Calculated properties

At the DFT (r2SCAN) level, CoNi3Ge2Si2 in No. 25 shows a density of states within about 0.4 eV of the Fermi level of 0.341 states/eV per atom.

According to DFT (PBEsol), Pt6Si5 in No. 11 has a density of states within about 0.4 eV of the Fermi level of 0.172 states/eV per atom.

At the DFT (PBE) level, Nb2WHfO8 in C2/m shows a density of states within about 0.4 eV of the Fermi level of 0.529 states/eV per atom.

According to DFT (PBEsol), AlBAs2 in Cm has a density of states within about 0.4 eV of the Fermi level of 0.153 states/eV per atom.

At the DFT (r2SCAN) level, Cd2Os2O7 in Fd-3m (-2% uniaxial strain along [111]) shows a density of states within about 0.4 eV of the Fermi level of 0.544 states/eV per atom, an energy relative to the unstrained cell of 3.999 meV/atom and a uniaxial stress, positive in tension of -5.102 GPa.

At the DFT (r2SCAN) level, HfMo2N3 in No. 194 (+3% biaxial strain parallel to (11-20), zero out-of-plane strain) shows a density of states within about 0.4 eV of the Fermi level of 0.358 states/eV per atom, an energy relative to the unstrained cell of 45.55 meV/atom and a mean in-plane stress, positive in tension of 21.86 GPa.

At the DFT (LDA) level, Nb7Co6 in No. 166 shows a density of states within about 0.4 eV of the Fermi level of 1.064 states/eV per atom.

At the DFT (PBEsol) level, Pb3SnRu2O9 in P4/mmm (-2% biaxial strain in the (100) plane) shows a density of states within about 0.4 eV of the Fermi level of 0.394 states/eV per atom, a spin polarisation near the Fermi level of -8.90 %, a largest spin moment on one atom of 0.815 μB, an energy relative to the unstrained cell of 10.29 meV/atom and a mean in-plane stress, positive in tension of -6.811 GPa.

At the r²SCAN+rVV10 level, ordered Ta0.5Nb0.5N in No. 156 shows a density of states within about 0.4 eV of the Fermi level of 0.269 states/eV per atom.

According to DFT (PBEsol), orthorhombic Co2P ((100) biaxial strain, ε = -1.2%) (remark: doubtful) has a density of states within about 0.4 eV of the Fermi level of 0.959 states/eV per atom.

According to DFT (PBEsol), CoAu6Si in No. 123 (cell parameters taken from CoPd6Si) has a density of states within about 0.4 eV of the Fermi level of 0.660 states/eV per atom and a largest spin moment on one atom of 1.166 μB.

At the rev-vdW-DF2 level, ZrTi2MoSi8 in No. 21 (-1.2% axial strain in the [001] direction) shows a density of states within about 0.4 eV of the Fermi level of 0.352 states/eV per atom.

According to LDA (VWN), TaPt3S6Se2 in No. 10 (remark: doubtful) has a density of states within about 0.4 eV of the Fermi level of 0.339 states/eV per atom.

At the DFT (LDA) level, Hf2WTiO8 in C2/m (+1.6% biaxial strain in the (010) plane) (remark: doubtful) shows a density of states within about 0.4 eV of the Fermi level of 0.518 states/eV per atom.

According to DFT (PBEsol), NbRuCo2 in Pmm2 (+0.5% uniaxial strain along [100]) has a density of states within about 0.4 eV of the Fermi level of 1.073 states/eV per atom, an energy relative to the unstrained cell of 0.164 meV/atom and a uniaxial stress, positive in tension of 1.113 GPa.

According to DFT (LDA), TaNbW2S8 in No. 65 (applied [001]–[100] shear of +4.5%) has a density of states within about 0.4 eV of the Fermi level of 0.437 states/eV per atom, an energy relative to the unstrained cell of 8.644 meV/atom and a shear stress of 3.276 GPa.

At the revPBE+D3(BJ) level, Cu2SSe in P-6m2 (at 6 GPa) shows a density of states within about 0.4 eV of the Fermi level of 0.322 states/eV per atom.

At the DFT (PBEsol) level, Fe3MnPt3Ni5 in Pmmm shows a density of states within about 0.4 eV of the Fermi level of 0.936 states/eV per atom, a spin polarisation near the Fermi level of -44.34 % and a largest spin moment on one atom of 3.272 μB.

According to PW91, Mo6SbTe8 in No. 148 has a density of states within about 0.4 eV of the Fermi level of 0.443 states/eV per atom.

At the MS2 level, InAuO in No. 67 shows a density of states within about 0.4 eV of the Fermi level of 0.132 states/eV per atom.

According to DFT (PBEsol), GaAlNP in No. 8 ((001) biaxial strain, ε = -0.8%) has a density of states within about 0.4 eV of the Fermi level of 0.040 states/eV per atom, an energy relative to the unstrained cell of 1.266 meV/atom and a mean in-plane stress, positive in tension of -1.617 GPa.

At the DFT (r2SCAN) level, BaPbFeBiO6 in F-43m (spins ferromagnetic) (remark: doubtful) shows a density of states within about 0.4 eV of the Fermi level of 0.108 states/eV per atom and a spin polarisation near the Fermi level of 25.91 %.

At the BLYP level, Lu2CoGa8 in No. 123 shows a density of states within about 0.4 eV of the Fermi level of 0.382 states/eV per atom.

According to LAK, spinel Mg2VO4 (NM calculation) (remark: doubtful: the average over energy may be far from the value at the Fermi level itself, and can even change the other way) has a density of states within about 0.4 eV of the Fermi level of 0.737 states/eV per atom.

At the DFT (PBEsol) level, CaFe2O4 in Cmcm (+1% uniaxial strain along [001]) shows a density of states within about 0.4 eV of the Fermi level of 0.673 states/eV per atom, a spin polarisation near the Fermi level of -31.43 %, a largest spin moment on one atom of 3.178 μB, an energy relative to the unstrained cell of 0.383 meV/atom and a uniaxial stress, positive in tension of 1.932 GPa. In the lab, unstrained CaFe2O4 (Pnma) shows an ordered moment of 4 μB (for Fe, 4.2 K).

According to DFT (PBE), Ta3FeS6 in No. 182 (collinear AFM, moments changing sign from one (0001) plane to the next) has a density of states within about 0.4 eV of the Fermi level of 0.375 states/eV per atom, a largest spin moment on one atom of 0.652 μB and an energy relative to the ferromagnetic start of -12.42 meV per Fe atom.

At the DFT (PBE) level, Co3NiSi4 in No. 4 (remark: doubtful: the average over energy may be far from the value at the Fermi level itself, and can even change the other way) shows a density of states within about 0.4 eV of the Fermi level of 0.371 states/eV per atom.

At the DFT (LDA) level, ZrTi6PtSi8 in No. 6 (at 7.5 GPa) shows a density of states within about 0.4 eV of the Fermi level of 0.504 states/eV per atom.

According to DFT (PBEsol), FePt2Ni in No. 65 ((001) biaxial strain, ε = +1%) has a density of states within about 0.4 eV of the Fermi level of 1.192 states/eV per atom, a largest spin moment on one atom of 2.961 μB, an energy relative to the unstrained cell of 3.385 meV/atom and a mean in-plane stress, positive in tension of 4.199 GPa.

At the DFT (PBEsol) level, Nb2CrN3 in No. 187 (cell parameters taken from Nb2MoN3) shows a density of states within about 0.4 eV of the Fermi level of 0.528 states/eV per atom, a spin polarisation near the Fermi level of 28.09 % and a largest spin moment on one atom of 1.314 μB.

At the DFT (LDA) level, Mo2V2S7Te in No. 156 shows a density of states within about 0.4 eV of the Fermi level of 0.441 states/eV per atom, a spin polarisation near the Fermi level of -7.89 % and a largest spin moment on one atom of 0.417 μB.

According to DFT (PBEsol), ZrTaC2 in No. 25 (-2.25% biaxial strain parallel to (001), zero out-of-plane strain) has a density of states within about 0.4 eV of the Fermi level of 0.267 states/eV per atom and a mean in-plane stress, positive in tension of -17.76 GPa.